Calculated properties

USi3 (space group Pm-3m, cubic), +1.5% biaxial strain in (001), no Poisson relaxation | PET-OMat-S (machine-learned potential) | energy difference ΔE with respect to the unstrained lattice 5.985 meV per atom | average in-plane normal stress (+ tensile, − compressive) 4.106 GPa
Hf3ZrO8 (space group Amm2, orthorhombic), +3% biaxial strain parallel to (001) | DFT (PBEsol) | energy difference ΔE with respect to the unstrained lattice 34.45 meV per atom | average in-plane normal stress (+ tensile, − compressive) 16.01 GPa
TaNbI6Br2 (space group C2, monoclinic), -0.75% strain applied along the [010] axis | r2SCAN+D3(BJ) | energy difference ΔE with respect to the unstrained lattice 0.427 meV per atom | axial stress under uniaxial loading (tensile positive) -0.532 GPa
PbGeSeO6 (space group P312, trigonal), +1.5% strain applied along the [0001] axis | DFT (PBEsol) | energy difference ΔE with respect to the unstrained lattice 1.077 meV per atom | axial stress under uniaxial loading (tensile positive) 1.802 GPa
NaScS2 (space group R-3m), -1.5% uniaxial strain along [11-20] | SevenNet-0+D3(BJ) (machine-learned potential) | energy difference ΔE with respect to the unstrained lattice 1.183 meV per atom | axial stress under uniaxial loading (tensile positive) -1.315 GPa
corundum-type V2O3 (space group R-3c, rhombohedral), +2% strain applied along the [11-20] axis | DFT (PBEsol) (remark: doubtful) | energy difference ΔE with respect to the unstrained lattice 2.725 meV per atom | axial stress under uniaxial loading (tensile positive) 4.778 GPa
orthorhombic tridymite (SiO2) (space group C2221, orthorhombic), +2% strain applied along the [100] axis | Tersoff (force field) | energy difference ΔE with respect to the unstrained lattice 1.446 meV per atom | axial stress under uniaxial loading (tensile positive) 1.474 GPa
LuScMn4C4 (space group F222, orthorhombic), +3.6% biaxial strain parallel to (001) | PET-MAD-S 1.6 (machine-learned potential) | energy difference ΔE with respect to the unstrained lattice 27.37 meV per atom | average in-plane normal stress (+ tensile, − compressive) 11.44 GPa
Pb5SnSe6 (space group P-3m1, trigonal), +3% strain applied along the [0001] axis | SG4 | energy difference ΔE with respect to the unstrained lattice 3.582 meV per atom | axial stress under uniaxial loading (tensile positive) 1.423 GPa
ZrTa4Mo (space group Amm2, orthorhombic), -3% biaxial strain parallel to (010) | CHGNet 0.3.0 (machine-learned potential) | energy difference ΔE with respect to the unstrained lattice 11.66 meV per atom | average in-plane normal stress (+ tensile, − compressive) -3.055 GPa
Ir5CoAl4 (space group P4/mmm, tetragonal), +0.5% biaxial strain parallel to (001) | DFT (PBEsol) | energy difference ΔE with respect to the unstrained lattice 0.587 meV per atom | average in-plane normal stress (+ tensile, − compressive) 1.600 GPa
C5H4F2OS2 (space group C2/c, monoclinic), +1% biaxial strain parallel to (100) | r2SCAN+rVV10 | energy difference ΔE with respect to the unstrained lattice 0.259 meV per atom | average in-plane normal stress (+ tensile, − compressive) 0.256 GPa
Cs2AgBiCl6 double perovskite (space group Fm-3m), -2.25% biaxial strain in the (001) plane, other dimensions held | SevenNet-0 (machine-learned potential) | energy difference ΔE with respect to the unstrained lattice 5.890 meV per atom | average in-plane normal stress (+ tensile, − compressive) -1.393 GPa
Sr3V2O8 (space group R-3m, rhombohedral), +1.5% biaxial strain parallel to (0001) | DFT (r2SCAN) | energy difference ΔE with respect to the unstrained lattice 2.335 meV per atom | average in-plane normal stress (+ tensile, − compressive) 1.960 GPa
Nb2MoO8 (space group Cmm2), -2.4% uniaxial strain along [010] | WC | energy difference ΔE with respect to the unstrained lattice 7.713 meV per atom | axial stress under uniaxial loading (tensile positive) -7.229 GPa
CoNi2Pd (space group P4/mmm, tetragonal), +1% biaxial strain parallel to (001) | EAM (force field) | energy difference ΔE with respect to the unstrained lattice 0.920 meV per atom | average in-plane normal stress (+ tensile, − compressive) 1.182 GPa